First-principles data

triclinic SrMgZn$_2$(NH$_2$)$_3$F$_5$ [P1] by r2SCAN => density ρ 2.81 g/cc, energy above the lowest-energy combination of other phases 140 meV atom⁻¹, cohesive energy 3.82 eV/atom
monoclinic CdZnGaAlSbAsS$_2$ [P2$_1$] by r2SCAN => density ρ 4.64 g/cc, energy above the lowest-energy combination of other phases 55 meV atom⁻¹, cohesive energy 3.16 eV/atom
monoclinic Hg$_3$Ga$_2$S$_6$ [C2] by r2SCAN => density ρ 5.91 g/cc, energy above the lowest-energy combination of other phases 24 meV atom⁻¹, cohesive energy 2.73 eV/atom
orthorhombic Li$_2$ZrO$_3$ (lithium zirconate) [Fddd] by r2SCAN => density ρ 4.19 g/cc, energy above the lowest-energy combination of other phases -17 meV atom⁻¹, cohesive energy 5.85 eV/atom [expt.: Li2ZrO3 (C2/c): density = 4.15 g/cm³]
Sc3Zr2Pt3 [P63/mcm] by r2SCAN => density ρ 9.51 g/cc, energy above the lowest-energy combination of other phases 55 meV atom⁻¹, cohesive energy 6.07 eV/atom, density of states at the Fermi level 1.04 per eV per atom
tetragonal Cu$_4$ZnS$_3$ [I$\bar{4}$m2] by r2SCAN => density ρ 5.50 g/cc, energy above the lowest-energy combination of other phases 106 meV atom⁻¹, cohesive energy 3.54 eV/atom
monoclinic PbY$_2$ThTe$_6$ [C2/m] by r2SCAN+rVV10 => density ρ 6.31 g/cc, energy above the lowest-energy combination of other phases 53 meV atom⁻¹, cohesive energy 4.63 eV/atom
orthorhombic Li$_3$SbTe$_3$ [Pna2$_1$] by r2SCAN => density ρ 4.34 g/cc, energy above the lowest-energy combination of other phases 42 meV atom⁻¹, cohesive energy 2.78 eV/atom
trigonal Mg$_2$Hf$_2$C [P$\bar{3}$m1] by r2SCAN => density ρ 7.25 g/cc, energy above the lowest-energy combination of other phases 13 meV atom⁻¹, cohesive energy 5.21 eV/atom, density of states at the Fermi level 0.42 per eV per atom
triclinic Rb$_4$Hf$_2$B$_7$N$_7$F$_{12}$ [P1] by r2SCAN => density ρ 3.85 g/cc, energy above the lowest-energy combination of other phases 35 meV atom⁻¹, cohesive energy 5.87 eV/atom
tetragonal VO$_2$ (vanadium dioxide) [P4/nmm] by r2SCAN => density ρ 4.42 g/cc, cohesive energy 5.95 eV/atom [expt.: VO2 (P21/c): density = 4.65 g/cm³ (specific gravity), cohesive energy = 5.96 eV per atom (heats of formation)]
cubic In$_3$N [Pm$\bar{3}$m] by HSE06 => density ρ 5.61 g/cc, energy above the lowest-energy combination of other phases 945 meV atom⁻¹
orthorhombic CsRbNa$_2$TiO$_4$ [Ima2] by r2SCAN+rVV10 => density ρ 3.86 g/cc, energy above the lowest-energy combination of other phases 19 meV atom⁻¹, cohesive energy 4.54 eV/atom
orthorhombic Co$_2$IrPt [Cmcm] by r2SCAN => density ρ 16.07 g/cc, energy above the lowest-energy combination of other phases 39 meV atom⁻¹, cohesive energy 5.59 eV/atom, density of states at the Fermi level 0.46 per eV per atom
tetragonal CuSiP$_2$ [I$\bar{4}$2d] by r2SCAN => density ρ 3.60 g/cc, energy above the lowest-energy combination of other phases 68 meV atom⁻¹, cohesive energy 4.01 eV/atom, density of states at the Fermi level 0.59 per eV per atom
tetragonal Gd$_2$Ge$_2$O$_7$ (gadolinium pyrogermanate) [P4$_1$2$_1$2] by r2SCAN => density ρ 6.38 g/cc, energy above the lowest-energy combination of other phases -35 meV atom⁻¹, cohesive energy 6.03 eV/atom [expt.: Gd2Ge2O7 (phase not stated): density = 6.7 g/cm³]
monoclinic ZrGe$_8$Si$_3$Se$_{24}$ [C2] by r2SCAN+rVV10 => density ρ 4.52 g/cc, energy above the lowest-energy combination of other phases 42 meV atom⁻¹, cohesive energy 3.69 eV/atom
tetragonal WIr$_4$Pb [I4/mmm] by r2SCAN => density ρ 17.88 g/cc, energy above the lowest-energy combination of other phases 115 meV atom⁻¹, cohesive energy 6.68 eV/atom, density of states at the Fermi level 0.59 per eV per atom
rhombohedral ordered Sr$_{0.25}$Ca$_{0.75}$Sn$_{1.5}$Ge$_{0.5}$P$_2$ [R$\bar{3}$m] by r2SCAN => density ρ 4.53 g/cc, energy above the lowest-energy combination of other phases 31 meV atom⁻¹, cohesive energy 3.68 eV/atom, density of states at the Fermi level 0.03 per eV per atom
Sn(NO3)4 [P21/c] by r2SCAN+rVV10 => density ρ 2.86 g/cc, energy above the lowest-energy combination of other phases 3 meV atom⁻¹, cohesive energy 3.86 eV/atom
tetragonal Al$_2$PI$_2$Br [I$\bar{4}$2d] by r2SCAN => density ρ 3.68 g/cc, energy above the lowest-energy combination of other phases 45 meV atom⁻¹, cohesive energy 3.23 eV/atom
rhombohedral Rh (rhodium metal) [R3m] by r2SCAN => density ρ 12.10 g/cc, energy above the lowest-energy combination of other phases 86 meV atom⁻¹, cohesive energy 5.35 eV/atom, density of states at the Fermi level 1.30 per eV per atom [expt.: Rh (Fm-3m): density = 12.41 g/cm³ (wrought metal), cohesive energy = 138 kcal/mol (298 K)]
hexagonal Ni$_2$Nb$_9$S$_6$ [P$\bar{6}$2m] by r2SCAN+rVV10 => density ρ 6.23 g/cc, energy above the lowest-energy combination of other phases -11 meV atom⁻¹, cohesive energy 6.15 eV/atom, density of states at the Fermi level 0.38 per eV per atom
Ti2Fe3Sb [P-3m1] by PBEsol => density ρ 8.20 g/cc, energy above the lowest-energy combination of other phases 51 meV atom⁻¹, density of states at the Fermi level 0.56 per eV per atom
hexagonal Cs$_{15}$O$_4$Te$_3$ [P6$_3$/mmc] by r2SCAN+rVV10 => density ρ 3.95 g/cc, energy above the lowest-energy combination of other phases 68 meV atom⁻¹, cohesive energy 2.53 eV/atom, density of states at the Fermi level 0.12 per eV per atom
orthorhombic RhTlInPb [C222$_1$] by r2SCAN => density ρ 10.72 g/cc, energy above the lowest-energy combination of other phases 113 meV atom⁻¹, cohesive energy 3.34 eV/atom, density of states at the Fermi level 0.43 per eV per atom
cubic Li$_3$Ni$_2$Zn$_8$ [I$\bar{4}$3m] by r2SCAN => density ρ 6.39 g/cc, energy above the lowest-energy combination of other phases 21 meV atom⁻¹, cohesive energy 2.18 eV/atom, density of states at the Fermi level 0.43 per eV per atom
monoclinic Rb$_3$Ca$_2$SbO$_6$ [C2/m] by r2SCAN => density ρ 4.73 g/cc, energy above the lowest-energy combination of other phases 7 meV atom⁻¹, cohesive energy 4.35 eV/atom
tetragonal Ta$_9$Au$_2$ [I4/mmm] by r2SCAN => density ρ 17.13 g/cc, energy above the lowest-energy combination of other phases 66 meV atom⁻¹, cohesive energy 7.10 eV/atom, density of states at the Fermi level 0.93 per eV per atom
cubic Pr$_3$NiCl$_3$ [I4$_1$32] by r2SCAN+rVV10 => density ρ 5.05 g/cc, energy above the lowest-energy combination of other phases -9 meV atom⁻¹, density of states at the Fermi level 0.57 per eV per atom
trigonal HgSb$_2$O$_6$ [P$\bar{3}$1m] by r2SCAN => density ρ 7.50 g/cc, energy above the lowest-energy combination of other phases -11 meV atom⁻¹, cohesive energy 3.79 eV/atom
LiNiSi$_2$O$_6$ pyroxene [P2$_1$/c] by r2SCAN+U => density ρ 3.64 g/cc, energy above the lowest-energy combination of other phases 66 meV atom⁻¹